Computed values

compound  space group  system  theory  result
In3AlNAs3  Pmm2  at 2 GPa  r2SCAN  lattice parameter a 3.915 Å; cell length b 4.090 Å; unit-cell edge length c 11.12 Å; ρ 5.689 g/cm3; average nearest-neighbor distance ⟨dNN⟩ 2.391 Å; average of the 4 shortest interatomic distances from the N site 2.177 Å
In2CdSiAs4  I-42m  -  r2SCAN+rVV10  me* 0.05 m0
V4WZr  F-43m  -  r2SCAN  ρ 8.734 g/cm3; average nearest-neighbor distance ⟨dNN⟩ 2.666 Å; lattice parameter a 7.141 Å; average of the 16 shortest interatomic distances from the Zr site 2.993 Å
Cd2ZnSe3  I212121  -  Stillinger-Weber (force field)  enthalpy of mixing ΔH_mix from the P6222 end members ZnSe and CdSe 10.92 meV per atom